a Ge dangling bond (backed by three Ge) near the interface of GeO2 on Ge(001), 1.5 Å into the Ge from interface 2, total charge +1, reaction: Ge-H → bare Ge + H in a nearby bond / HISS + transition-state theory with a kT/h prefactor (remark: one path at one site in one model; more than one step, with one saddle converged; the products have a lower arrangement; a carrier stays in the bands, so the reacting atoms have another charge; not checked against measurements) / log10(k_rev/s⁻¹) with zero-point energy correction at 125 °C: 6.2 / log10(k_rev/s⁻¹) with zero-point energy correction at 400 °C: 9.2
Si2N2O/Si(001) interface, Si dangling bond (backed by three Si, a centre of the Pb family) near the interface, 0.8 Å into the Si from interface 1, total charge 0, reaction: Si• + H2 → Si-H + H / r2SCAN + transition-state theory with a kT/h prefactor (remark: one path at one site in one model; the released atom ends up bonded, not free; an end point may not be fully relaxed; more than one step, with one saddle converged; the products have a lower arrangement; the same calculation in HSE06 missed its lab check) / log10(k_rev/s⁻¹) with zero-point energy correction at 125 °C: 5.9 / log10(k_rev/s⁻¹) with zero-point energy correction at 400 °C: 9.0
O vacancy in the vicinity of the a-SiO2/a-HfO2 interface, 5.4 Å into the amorphous SiO2 from interface 1, total charge 0, reaction: Si-Si + H2 → Si-H + H-Si / r2SCAN + transition-state theory with a kT/h prefactor (remark: one path at one site in one model; the products have a lower arrangement; not checked against measurements) / log10(k_rev/s⁻¹) with zero-point energy correction at 125 °C: -7.8 / log10(k_rev/s⁻¹) with zero-point energy correction at 400 °C: 0.9
trivalent Si center back-bonded to two Si atoms and one O atom near the interface of Si(001)/SiO2/HfO2, 0.6 Å into the Si from interface 1, the upper (001) face of Si against SiO2, total charge 0, reaction: Si-H → bare Si + H on a nearby anion / RPBE + transition-state theory with a kT/h prefactor (remark: one path at one site in one model; the products have a lower arrangement; the same calculation in HSE06 missed its lab check) / log10(k_rev/s⁻¹) with zero-point energy correction at 125 °C: 10.2 / log10(k_rev/s⁻¹) with zero-point energy correction at 400 °C: 11.6
Si4O5N2/Si(001) interface, Si dangling bond (backed by three Si, a model of the Pb1 centre) near the interface, 1.0 Å into the Si from interface 2, total charge +1, reaction: Si-H + H in a bond of the channel → bare Si + H2 / HSE06 + transition-state theory with a kT/h prefactor (remark: one path at one site in one model; the H2 is bound to the site; this method missed its lab check) / log10(k_rev/s⁻¹) with zero-point energy correction at 125 °C: 7.6 / log10(k_rev/s⁻¹) with zero-point energy correction at 400 °C: 10.0
a Si dangling bond (backed by two Si and one O) near the interface of Al2O3 on Si(001), 0.6 Å into the Si from interface 2, the lower (001) face of Si against Al2O3, total charge +1, reaction: Si-H + H on an anion → bare Si + H2 / HSE06 + transition-state theory with a kT/h prefactor (remark: one path at one site in one model; this method missed its lab check) / log10(k_rev/s⁻¹) with zero-point energy correction at 125 °C: 8.6 / log10(k_rev/s⁻¹) with zero-point energy correction at 400 °C: 10.6
SiO2 layer on Si0.75Ge0.25(001) strained to match silicon in-plane, Si dangling bond (backed by two Si and one Ge, a centre of the Pb family) near the interface, 0.9 Å into the Si0.75Ge0.25 from interface 1, total charge 0, reaction: Si-H → bare Si + H in a nearby bond / HSE06 + transition-state theory with a kT/h prefactor (remark: one path at one site in one model; more than one step, with one saddle converged; the products have a lower arrangement; this method missed its lab check) / log10(k_rev/s⁻¹) with zero-point energy correction at 125 °C: 6.7 / log10(k_rev/s⁻¹) with zero-point energy correction at 400 °C: 9.5
Si dangling bond back-bonded to three N atoms near the interface of Si3N4 on the polar faces of GaN, 5.1 Å into the amorphous Si3N4 from interface 2, the N face, (000-1), of GaN against Si3N4, total charge 0, reaction: Si• + HF → Si-F + H / HSE06 + transition-state theory with a kT/h prefactor (remark: one path at one site in one model; a higher saddle may be missing; more than one step, with one saddle converged; not checked against measurements) / log10(k_rev/s⁻¹) with zero-point energy correction at 125 °C: 5.3 / log10(k_rev/s⁻¹) with zero-point energy correction at 400 °C: 8.6
O vacancy in the vicinity of the a-InGaZnO4/a-SiO2 interface, 1.2 Å into the amorphous InGaZnO4 from interface 2, total charge +1, reaction: H in the O vacancy → the vacancy + H on a nearby anion / r2SCAN + transition-state theory with a kT/h prefactor (remark: one path at one site in one model; the products have a lower arrangement; not checked against measurements) / log10(k_rev/s⁻¹) with zero-point energy correction at 125 °C: 4.3 / log10(k_rev/s⁻¹) with zero-point energy correction at 400 °C: 8.0
dangling bond on an N atom bonded to two Si, near Si3N4/polar-Al0.25Ga0.75N interfaces, 2.4 Å into the amorphous Si3N4 from interface 2, the N face, (000-1), of Al0.25Ga0.75N against Si3N4, total charge 0, reaction: N• + H2 → N-H + H / r2SCAN + transition-state theory with a kT/h prefactor (remark: one path at one site in one model; an end point may not be fully relaxed; the end differs between HSE06 and r2SCAN; not checked against measurements) / log10(k_rev/s⁻¹) with zero-point energy correction at 125 °C: 4.3 / log10(k_rev/s⁻¹) with zero-point energy correction at 400 °C: 8.0
an O vacancy near the interface of amorphous Al2O3 on bixbyite In2O3(001), 1.1 Å into the amorphous Al2O3 from interface 2, total charge +1, reaction: H in the O vacancy → the vacancy + H on a nearby anion / r2SCAN + transition-state theory with a kT/h prefactor (remark: one path at one site in one model; an end point may not be fully relaxed; more than one step, with one saddle converged; the products have a lower arrangement; not checked against measurements) / log10(k_rev/s⁻¹) with zero-point energy correction at 125 °C: 1.7 / log10(k_rev/s⁻¹) with zero-point energy correction at 400 °C: 6.5
interfacial Si dangling bond (C₃ back-bonds) at nitrided SiO2 on polar 4H-SiC, 0.7 Å into the 4H-SiC from interface 1, the Si face, (0001), of 4H-SiC against nitrided SiO2, total charge 0, reaction: Si• + HF → Si-F + H / LC-ωPBE + transition-state theory with a kT/h prefactor (remark: one path at one site in one model; the products have a lower arrangement; not checked against measurements) / log10(k_rev/s⁻¹) with zero-point energy correction at 125 °C: -1.3 / log10(k_rev/s⁻¹) with zero-point energy correction at 400 °C: 4.7
normal O site near the interface of an amorphous HfO2 film on amorphous InGa3Zn2O8, 6.3 Å into the amorphous InGa3Zn2O8 from interface 2, total charge +1, reaction: O-H → H on another O, sought towards the channel's middle / HSE06 + transition-state theory with a kT/h prefactor (remark: one path at one site in one model; the products have a lower arrangement; not checked against measurements) / log10(k_rev/s⁻¹) with zero-point energy correction at 125 °C: 3.1 / log10(k_rev/s⁻¹) with zero-point energy correction at 400 °C: 7.4
O vacancy near the interface of orthorhombic Hf0.5Zr0.5O2(100) on amorphous SiO2, 5.0 Å into the amorphous SiO2 from interface 1, total charge +1, reaction: Si-H-Si → Si-Si + H on a nearby anion / r2SCAN + transition-state theory with a kT/h prefactor (remark: one path at one site in one model; the end differs between HSE06 and r2SCAN; not checked against measurements) / log10(k_rev/s⁻¹) with zero-point energy correction at 125 °C: 10.8 / log10(k_rev/s⁻¹) with zero-point energy correction at 400 °C: 11.9
silicon dangling bond with two Si neighbors and one O neighbor, near the interface between Si(001) and SiO2, 1.2 Å into the Si from interface 1, total charge 0, reaction: Si-H + H2O → Si-OH + H2 / RPBE + transition-state theory with a kT/h prefactor (remark: one path at one site in one model; the products have a lower arrangement; not checked against measurements) / log10(k_rev/s⁻¹) with zero-point energy correction at 125 °C: 0.9 / log10(k_rev/s⁻¹) with zero-point energy correction at 400 °C: 6.0
ordinary Hf–O bond in the vicinity of the interface of amorphous HfO2 on amorphous In2O3, 2.0 Å into the amorphous HfO2 from interface 1, total charge 0, reaction: Hf-O + H2 → Hf-H + H-O / RPBE + transition-state theory with a kT/h prefactor (remark: one path at one site in one model; an end point may not be fully relaxed; the path dips below its end; the products have a lower arrangement; not checked against measurements) / log10(k_rev/s⁻¹) with zero-point energy correction at 125 °C: 6.6 / log10(k_rev/s⁻¹) with zero-point energy correction at 400 °C: 9.4
O vacancy in the vicinity of the a-In3GaZn2O8/a-HfO2 interface, 0.5 Å into the amorphous In3GaZn2O8 from interface 2, total charge 0, reaction: the O vacancy + H2 → 2 H on its cations / RPBE + transition-state theory with a kT/h prefactor (remark: one path at one site in one model; may include a change elsewhere in the stack; not checked against measurements) / log10(k_rev/s⁻¹) with zero-point energy correction at 125 °C: 4.0 / log10(k_rev/s⁻¹) with zero-point energy correction at 400 °C: 7.9
O vacancy in the vicinity of the a-InGa3Zn2O8/a-Al2O3 interface, 5.1 Å into the amorphous Al2O3 from interface 2, total charge 0, reaction: the O vacancy + H2 → 2 H on its cations / HSE06 + transition-state theory with a kT/h prefactor (remark: one path at one site in one model; not checked against measurements) / log10(k_rev/s⁻¹) with zero-point energy correction at 125 °C: -9.1 / log10(k_rev/s⁻¹) with zero-point energy correction at 400 °C: 0.1
an O vacancy near the interface of amorphous Al2O3 on amorphous InGaZn4O7, 2.2 Å into the amorphous InGaZn4O7 from interface 1, total charge +2, reaction: H in the O vacancy + H on a nearby anion → the vacancy + H2 / HISS + transition-state theory with a kT/h prefactor (remark: one path at one site in one model; not checked against measurements) / log10(k_rev/s⁻¹) with zero-point energy correction at 125 °C: 7.9 / log10(k_rev/s⁻¹) with zero-point energy correction at 400 °C: 10.2
regular Si-O bond near the interface of HfO2/SiO2 on Si0.75Ge0.25(001) strained to Si, 0.5 Å into the amorphous SiO2 from interface 1, the upper (001) face of Si0.75Ge0.25 against SiO2, total charge 0, reaction: Si-O + H2 → Si-H + H-O / RPBE + transition-state theory with a kT/h prefactor (remark: one path at one site in one model; may include a change elsewhere in the stack; not checked against measurements) / log10(k_rev/s⁻¹) with zero-point energy correction at 125 °C: 4.0 / log10(k_rev/s⁻¹) with zero-point energy correction at 400 °C: 7.9
Ga dangling bond with two As and one O back-bond near the Al2O3/Ga-terminated GaAs(001) interface, 0.5 Å into the GaAs from interface 2, the lower cation-terminated (001) face of GaAs against Al2O3, total charge +1, reaction: Ga-H + H in a bond of the channel → bare Ga + H2 / HSE06 + transition-state theory with a kT/h prefactor (remark: one path at one site in one model; the bonds that change differ from those named; not checked against measurements) / log10(k_rev/s⁻¹) with zero-point energy correction at 125 °C: -0.8 / log10(k_rev/s⁻¹) with zero-point energy correction at 400 °C: 5.0
an O vacancy near the interface of amorphous HfO2 on amorphous InGaZn4O7, 0.6 Å into the amorphous InGaZn4O7 from interface 1, total charge 0, reaction: the O vacancy + H2 → 2 H on its cations / r2SCAN+rVV10 + transition-state theory with a kT/h prefactor (remark: one path at one site in one model; the H2 is bound to the site; the products have a lower arrangement; not checked against measurements) / log10(k_rev/s⁻¹) with zero-point energy correction at 125 °C: -3.5 / log10(k_rev/s⁻¹) with zero-point energy correction at 400 °C: 3.4
a regular Si-Si bond near the interface of SiO2 on Si0.5Ge0.5(001) strained to Si, 1.6 Å into the Si0.5Ge0.5 from interface 1, total charge 0, reaction: Si-Si + HF → Si-F + H-Si / RPBE + transition-state theory with a kT/h prefactor (remark: one path at one site in one model; the products have a lower arrangement; not checked against measurements) / log10(k_rev/s⁻¹) with zero-point energy correction at 125 °C: -3.6 / log10(k_rev/s⁻¹) with zero-point energy correction at 400 °C: 3.4
O vacancy in the vicinity of the a-InGaZnO4/a-Al2O3 interface, 2.4 Å into the amorphous InGaZnO4 from interface 1, total charge +2, reaction: H in the O vacancy + H on a nearby anion → the vacancy + H2 / HSE06 + transition-state theory with a kT/h prefactor (remark: one path at one site in one model; not checked against measurements) / log10(k_rev/s⁻¹) with zero-point energy correction at 125 °C: 9.9 / log10(k_rev/s⁻¹) with zero-point energy correction at 400 °C: 11.4